Q: What does r2SCAN give for Cu<sub>2</sub>CrGeSe<sub>4</sub> in I-42m, no. 121 ((001) in-plane biaxial strain of -1.5%)?
A: The D(E) averaged from about 0.2 eV below to about 0.2 eV above E<sub>F</sub> is 0.405 states/eV per atom, the spin polarization around the Fermi energy is 90.43 % and the maximum local spin moment is 3.712 μB.

Task: estimate the r²SCAN+D3(BJ) result for carbon disulfide in Cmce, no. 64 ((001) in-plane biaxial strain of -1.6%).
Answer: median optical transition energy 4.365 eV, strain energy 0.107 meV per atom and average in-plane stress (tensile positive) -0.051 GPa

Task: estimate the r2SCAN result for Cr4MoN3 in P63/mmc (remark: not the ground state; doubtful).
Answer: E<sub>form</sub> -0.39 eV atom⁻¹

Task: estimate the HSE06+D3(BJ) result for C<sub>6</sub>H<sub>5</sub>FN<sub>2</sub> in P-1, no. 2.
Answer: theoretical lowest direct bandgap 4.728 eV

Q: What does rev-vdW-DF2 give for BiSb<sub>3</sub>S<sub>2</sub>Se<sub>2</sub>Te<sub>2</sub> in Cm, no. 8?
A: The E<sub>form</sub> is -0.29 eV atom⁻¹.

Q: What does r2SCAN give for CaMg<sub>5</sub>ZnCu in C2/m, no. 12?
A: The theoretical density is 2.733 g/cm³, the mean NN distance is 2.785 angstrom, the cell parameter a is 9.265 angstrom, the b-axis length is 10.48 angstrom, the c is 8.085 angstrom and the lattice angle β of the conventional cell is 115.9 deg.

Q: What does PET-MAD-S 1.6 (machine-learned potential) give for Sc<sub>3</sub>InGa<sub>2</sub>Al<sub>4</sub>As<sub>10</sub> in C2, no. 5 (remark: without LO-TO splitting)?
A: The top zone-centre optical mode is 380 cm⁻¹.

Task: estimate the HSE06 result for Zr2Ni12Si7 in P-3.
Answer: D(E) averaged from about 0.4 eV below to about 0.4 eV above E<sub>F</sub> 0.347 states/eV per atom

Q: What does PBEsol give for Ta<sub>4</sub>N<sub>5</sub> in I4/m, no. 87 (uniaxially strained by -4.5% along [100], zero transverse strain)?
A: The D(E) averaged from about 0.2 eV below to about 0.2 eV above E<sub>F</sub> is 0.169 states/eV per atom, the strain energy is 49.70 meV per atom and the uniaxial stress (tension positive) is -34.07 GPa.

Q: What does HSE06 give for Gd<sub>6</sub>CoTe<sub>2</sub> in P-62m, no. 189 (-2% uniaxial strain parallel to [0001]) (remark: doubtful)?
A: The maximum local spin moment is 7.200 μB.

Q: What does LDA give for CsCNS in Pbcm (remark: doubtful)?
A: The hole conductivity effective mass (directional harmonic mean) is 1.998 m_e.

Task: estimate the r2SCAN result for PtNi<sub>2</sub>Pb<sub>4</sub> in R-3m, no. 166 (fixed PtNi<sub>2</sub>Sn<sub>4</sub> cell).
Answer: mean NN distance 2.623 angstrom and average distance from the Pb site to its first coordination shell 2.863 angstrom

Task: estimate the PBEsol result for Cu<sub>3</sub>P<sub>2</sub>O<sub>8</sub> in P-1, no. 2 (remark: not the ground state; doubtful: two programs disagree under PBEsol).
Answer: D(E) averaged from about 0.4 eV below to about 0.4 eV above E<sub>F</sub> 0.233 states/eV per atom

Q: What does r2SCAN give for Ni<sub>3</sub>PdPt<sub>4</sub>Pb<sub>4</sub> in I4mm, no. 107 ((100) in-plane biaxial strain of +3%)?
A: The D(E) averaged from about 0.4 eV below to about 0.4 eV above E<sub>F</sub> is 0.753 states/eV per atom, the strain energy is 6.800 meV per atom and the average in-plane stress (tensile positive) is 1.941 GPa.

Q: What does HSE06 give for InAl3P4 in P-4m2?
A: The theoretical lowest direct bandgap is 2.284 eV.

Task: estimate the r²SCANh result for zincite (zinc oxide) ((10-10) in-plane biaxial strain of +1.2%).
Answer: theoretical lowest direct bandgap 2.037 eV
As measured, unstrained ZnO (adamantine, P63mc) has a band gap of 3.3 eV (300 K).